According to PBEsol, lanthanum incorporated on the gallium sublattice in gallium arsenide (neutral, La relaxed off-center) (remark: from a small supercell, whose images affect the defect strongly) has a d(La–As) for the 3 closest As neighboring La or its starting site of 2.77 Å, a La–As stretching force constant for the 3 nearest As atoms among the neighbors of La and of its initial site of 7.3 eV/Å², a d(La–Ga) for the 3 closest Ga neighboring La or its starting site of 3.25 Å, a La–Ga stretching force constant for the 3 nearest Ga atoms among the neighbors of La and of its initial site of 2.0 eV/Å², an interatomic distance between La and the 4th nearest of the arsenic atoms neighboring it or its starting position of 3.25 Å and a La–As stretching force constant for the 4th nearest As among the neighbors of La and of its initial site of 1.2 eV/Å².